Calculated properties

| Compound | Symmetry | Functional | Cell volume per atom [Å3/atom] |
|---|---|---|---|
| PdPtCu6 | Fm-3m | DFT-PBEsol | 12 |
| AuInTe2 | R3m | DFT-PBEsol | 33 |
| InAlO3 | C2/m | DFT-PBEsol | 12 |
| Ga2Al2SbAs3 | R3m | DFT-PBEsol | 24 |
| Ti2MoSi6 | C222 | PET-MAD-S 1.6 (machine-learned potential) | 14 |
| TaNbC2 | P-6m2 | MACE-MPA-0 (machine-learned potential) | 12 |
| ScIn3N4 | P-43m | SCAN | 15 |
| VGe2Sb | R3m | DFT-PBEsol | 19 |
| SnSi2C3 | P3m1 | SevenNet-0 (machine-learned potential) | 12 |
| In4AsP3 | P-43m | DFT-PBE | 27 |
| In2GaAs2Sb | Imm2 | DFT-PBE | 30 |
| HfSnSi2O8 | I-4m2 | DFT-PBEsol | 11 |